Computed values

Crystal & Symmetry & Case & Theory & Computed energy gap [eV] & expt. \\
\hline
zincblende ZnSe & No. 216 & biaxial ε$_∥$ = -3%, (001) plane & PBEsol & 1.23 & unstrained ZnSe (cubic, F-43m): band gap 2.8 eV \\
HfNbO₆Sr₂ & I4/m & - & PBEsol & 0.00 & - \\
TiSi$_2$O$_6$ & No. 21 & ε_[010] = -2.4%, uniaxial & GW (G0W0@PBE) & 7.10 & - \\
ordered In$_{0.75}$Ga$_{0.25}$Te$_{0.25}$Se$_{0.75}$ & No. 156 & +2% strain along the [0001] axis, no transverse cell relaxation & PBE+D3(BJ) & 0.44 & - \\